Computed values

[r²SCAN+rVV10] bare tungsten(110), reaction MoOCl4 → MoOCl3* + Cl* at a full inhibitor layer of butanethiol (bound by BuSH → C4H9S* + ½ H2; 6.1 per nm²), 1.48 nm² cell (remark: not checked against measurements; the inhibitors move aside, over an unknown barrier): reaction energy before product desorption, relative to the separated reactants = -1.33 eV
[optB88-vdW//r²SCAN+rVV10] bare ruthenium(0001), reaction Ru(tmm)(CO)3 → Ru(tmm)(CO)2* + CO* (Ru(tmm)(CO)3 = tricarbonyl(trimethylenemethane)ruthenium) at a full inhibitor layer of phenylphosphonic acid (bound by PhPO3H2 → PC6H6O3* + ½ H2; 1.9 per nm²), less one molecule per cell,, 1.57 nm² cell (remark: not checked against measurements): reaction energy before product desorption, relative to the separated reactants = -3.28 eV
[HSE06-D3(BJ)//r²SCAN+rVV10] 2×1 reconstruction of Si(100) with one NH2 and one H coadsorbed on each dimer and NH2 at the same end of every dimer in a row, reaction N-H* + RuO4 → N-RuO3(OH)*, 1.18 nm² cell (remark: not checked against measurements): reaction energy before product desorption, relative to the separated reactants = 0.06 eV
[rev-vdW-DF2//r²SCAN+rVV10] bare Mo(110), reaction C4H10N* → C4H9* + HN* at a full inhibitor layer of butylamine (bound by BuNH2 → C4H10N* + ½ H2; 5.9 per nm²), 1.54 nm² cell (remark: r2SCAN+rVV10 missed its lab check on layers' densities and losses; the products may lie far above their lowest places): reaction energy ΔE, products in the adsorbed state = -0.39 eV